## γ-InSe (R3m) with 3.12 % of the Se atoms substituted by Cl, i.e. 5.3×10²⁰ Cl per cm³, bulk layered crystal, periodic array of neutral dopants, site beside 3 In (in its layer's upper half, along z), at the undoped r2SCAN+rVV10 lattice, no spin-orbit coupling
HSE06 on r2SCAN+rVV10 geometries results
remark: this method missed its lab check; the sampled k-points may miss some valleys
optical effective mass of the electrons: 0.345 m_e
unscreened plasma energy: 1.46 eV

## ordered Hf0.5Zr0.5O2 in Pc, Ta(Hf), polar orthorhombic phase, Hf and Zr in alternate (001) planes, charge -2, spin 1/2, about C1 symmetry
HSE06 results
remark: this charge is never the stable one
net spin on all the Hf atoms: 0.09 electrons
net spin on all the O atoms: 0.25 electrons
net spin on all the Ta atoms: 0.62 electrons
net spin on all the Zr atoms: 0.04 electrons

## 4H-silicon carbide, Re(Si), 4H polytype, charge +1, spin 1, on the quasi-cubic site of Si, about C3v symmetry, nucleus: Si with 4 C at 1.88 to 1.90 Å, 3.16 Å from the atom with the most spin, mean of 9 alike
r2SCAN on HSE06 geometries results
net spin on the atom (in its Voronoi cell): 0.025 electrons

## uncovered (100) face of Si0.5Ge0.5, reconstructed into asymmetric dimers with primitive (2×2) periodicity, C atom (in CH3; bonded to 3 H, and to Si of the surface) of reacted InMe3 (split into CH3In (on Ge and Si), CH3 (on Ge) and CH3 (on Si)), coverage 0.82 per nm²
HSE06 ΔSCF on r2SCAN+rVV10 geometries results
remark: not checked against measurements; one random arrangement of the alloy; other products may be lower
core-level C 1s binding-energy shift (relative to C bonded to 3 H and In in gaseous InMe3): -0.52 eV

## tetragonal tungsten disilicide in I4/mmm, diffusion of interstitial niobium
RPBE on r2SCAN geometries results
remark: not checked against measurements
migration barrier (within the (001) plane): 1.89 eV
upper bound on the migration barrier (in all three dimensions): 3.56 eV
energy of the true interstitial above the lowest form, where it takes a host atom's site: 0.61 eV
migration barrier as a true interstitial, never resting on a host atom's site: 1.36 eV

## TiN(100) with each replaced N exchanged for 3 Cl, 2.8 per nm², starting from the bare surface, recoil ejection of TiCl from the surface, kick along the outward normal to the group TiCl as a whole with ligands that it shared with its neighbours, which has 1 Ti-N, 3 Ti-Cl and 1 Cl-Ti bonds to the surface and whose Ti lies 0.48 Å below the highest atom, 0.71 nm² cell at 0 K, one trajectory after a recoil of 10.74 eV
r2SCAN molecular dynamics results
gain in potential energy (at 89.75 fs): 5.52 eV
gain in potential energy (at 110.06 fs): 6.22 eV
gain in potential energy (at 132.97 fs): 6.67 eV
gain in potential energy (at 159.8 fs): 6.89 eV

## reaction CoCl2* + H* → CoCl* + HCl* on Al/Co-terminated CoAl(110) precovered with 6.6 H per nm², 0.91 nm² cell
optB88-vdW//rev-vdW-DF2 results
remark: this method puts whole depositions too far uphill
reaction energy (each species adsorbed separately): 1.11 eV

## a shorted capacitor of tetragonal (P4mm) KNbO3 (001) between Ir-ended IrAl(001) electrodes, 16 cation planes thick, ending in NbO2 below and KO above, CsCl-type IrAl strained to fit the film, abrupt single-domain model, polarized toward the top interface, planes counted from the interface that the polarization points away from
r2SCAN+rVV10 results
remark: not checked against measurements; the electrode is strained by up to 6.1%
density of states at the Fermi level in cation plane 1: 0.34 per eV per cation
density of states at the Fermi level in cation plane 2: 0.0052 per eV per cation
density of states at the Fermi level in cation plane 3: 0.024 per eV per cation
density of states at the Fermi level in cation plane 4: 0.00047 per eV per cation
density of states at the Fermi level in cation plane 5: 0.0036 per eV per cation
density of states at the Fermi level in cation plane 6: 6.6e-05 per eV per cation

## m-hafnia, W(Hf)-La(Hf), charge -1, spin 1, about C1 symmetry, nucleus: La with 7 O at 2.24 to 2.45 Å, part of the defect, 3.36 Å from the atom with the most spin
DD-PBE0 on HSE06 geometries results
net spin on the atom (in its Voronoi cell): 0.003 electrons

## gaseous NbF5(SMe2)⁻, doublet, anion of: (dimethyl sulfide)pentafluoroniobium
ωB97X-D3(BJ) results
largest F-Nb-S angle: 174 degrees

## Ni(111) with an adatom, reaction Ni(tfac)* + Htfac(g) → Ni(tfac)2* + 0.5 H2(g) (tfac = trifluoroacetylacetonate) at the added Ni atom (originally bonded to 3 Ni), 1.30 nm² cell
r2SCAN+rVV10 results
remark: not checked against measurements; crowded by its periodic images
reaction energy of the ligand's uptake: -2.47 eV

## amorphous oxide with a metal composition of In:Ga:Zn = 2:3:1, In atom (with a share of the trapped electrons; neighbours O at 2.19, 2.20, 2.26, 2.28 and 2.44 Å; nearest metal Ga at 3.07 Å; 1.91 Å from the defect) at an O vacancy (charge 0; the missing O was bonded to 2 In and 2 Ga; nearest metals Ga at 1.7 Å, In at 1.9 Å, Ga at 2.6 Å, In at 2.7 Å and Ga at 3.6 Å)
r2SCAN ΔSCF results
remark: not checked against measurements; a learned potential made the glass
core-level In 3d binding-energy shift (relative to its element's mean in the defect-free film): -0.24 eV

## amorphous oxide of In and Zn in the atomic ratio 1:5, Zn atom (bonded to 4 O; 2.37 Å from the defect) at interstitial H (charge +1; as a hydroxyl; nearest metals Zn at 2.4 Å, Zn at 2.4 Å, Zn at 2.5 Å, Zn at 2.6 Å and Zn at 2.7 Å)
r²SCAN results
remark: not checked against measurements; a learned potential made the glass; includes a lasting rearrangement of the glass; without the cell's charged background, about 0.2 eV higher per unit of positive charge; with the core hole its sign may differ
initial-state Zn 1s binding-energy shift (relative to its element's mean in the defect-free film): 0.38 eV
initial-state Zn 1s binding-energy shift (relative to the same atom without the defect): 0.19 eV

## atomic nitrogen adsorbed on the GaAs(110) surface with one OH on each topmost Ga atom and one H on each topmost As atom, coverage 0.74 per nm², reacted: NH (with H from the surface, on As and Ga)
HSE06-D3//r2SCAN+rVV10 results
remark: not checked against measurements; the surface is metastable, as it has a lower form; other products may be lower
reactive adsorption energy from the gas (negative if exothermic): -3.78 eV

## amorphous oxide of In and Ga in the atomic ratio 2:1, O atom (bonded to 3 In; 2.94 Å from the defect) at an O vacancy holding one H (charge +1; as H on metal; the missing O was bonded to 2 In and 1 Ga; nearest metals Ga at 1.9 Å, In at 2.1 Å, In at 2.4 Å, Ga at 3.0 Å and In at 3.1 Å)
r²SCAN results
remark: such values missed their lab check; a learned potential made the glass
quadrupole coupling C_Q of ¹⁷O: 6.30 MHz
field-gradient asymmetry η: 0.69

## amorphous oxide with a metal composition of In:Ga:Zn = 1:4:1, O atom (bonded to 1 In and 2 Ga; 2.69 Å from the defect) at an O vacancy holding one H (charge +1; as H on metal; the missing O was bonded to 3 Ga; nearest metals Ga at 1.8 Å, Ga at 2.0 Å, Ga at 2.5 Å, Ga at 3.4 Å and In at 3.6 Å)
r²SCAN results
remark: not checked against measurements; a learned potential made the glass; without the cell's charged background, about 0.2 eV higher per unit of positive charge; with the core hole its sign may differ
initial-state O 1s binding-energy shift (relative to its element's mean in the defect-free film): 0.07 eV
initial-state O 1s binding-energy shift (relative to the same atom without the defect): 0.17 eV